{"compound": "PtTi3Si4", "space_group": "Pm", "system": "Ta_Ti (site 3 of 3), 1 out of 12", "method": "r²SCAN", "substitutional energy [eV]": 0.7}